Compound & Space group & Theory & Net moment [μB/atom] \\
\hline
rhombohedral CuLiBrCl & #160 & r2SCAN+D4 & 0.00 \\
tetragonal Al5CuCoSc & #107 & DFT-PBEsol & 0.00 \\
Rb2CuTaS4 & Fddd & DFT-r2SCAN & 0.00 \\
tetragonal TlLi7Se2 & #139 & DFT-PBE & 0.00 \\
hexagonal Bi2AuAgNa4 & #187 & r2SCAN+rVV10 & 0.00 \\
monoclinic Ta3SbS6 & #8 & DFT-r2SCAN & 0.00 \\
tetragonal PtNaH & #123 & DFT-r2SCAN & 0.00 \\
cubic InPtLi2 & #216 & DFT-r2SCAN & 0.00 \\
rhombohedral Cu4KP2 & #166 & r2SCAN+rVV10 & 0.00 \\
Rb2WO2F4 & Cm & DFT-r2SCAN & 0.00 \\
hexagonal Ni2SbTe2 & #194 & DFT-r2SCAN & 0.00 \\
hexagonal SnTi3H & #194 & DFT-r2SCAN & 0.33 \\
rhombohedral V3MgN4 & #166 & DFT-r2SCAN & 0.13 \\
monoclinic Sn2NaSbS4 & #8 & DFT-r2SCAN & 0.00 \\
hexagonal W3KO9 & #191 & r2SCAN+rVV10 & 0.00 \\
SiO2 & C2/m & DFT-r2SCAN & 0.00 \\
tetragonal Pb2In8Pt & #123 & DFT-r2SCAN & 0.00 \\
monoclinic RhLiF4 & #14 & DFT-r2SCAN & 0.00 \\
trigonal Sn3SeS2 & #143 & DFT-r2SCAN & 0.00 \\
MgZr2N3 & C2/m & DFT-PBEsol & 0.00 \\
triclinic SnPb4In2 & #2 & r2SCAN+rVV10 & 0.00 \\
hexagonal Zr2HfS & #187 & DFT-r2SCAN & 0.00 \\
BaAu2GeSe4 & I222 & DFT-PBE & 0.00 \\
Pd2AlSi & Fm-3m & DFT-PBEsol & 0.00 \\
KC8 & P6/mmm & DFT-r2SCAN & 0.00 \\
monoclinic SnLiRbO2 & #12 & rev-vdW-DF2 & 0.00 \\
CsAlH4 & F-43m & DFT-r2SCAN & 0.00 \\
Lu(SeO3)F & P21/c & r2SCAN+rVV10 & 0.00 \\
CsCl-type LiAg & Pm-3m & DFT-r2SCAN & 0.00 \\
tetragonal TiBaN2 & #129 & r2SCAN+rVV10 & 0.00 \\
orthorhombic Cu2Li4S3 & #69 & r2SCAN+D4 & 0.00 \\
cubic cesium hexafluoronickelate(IV) & #225 & r2SCAN+U & 0.00 \\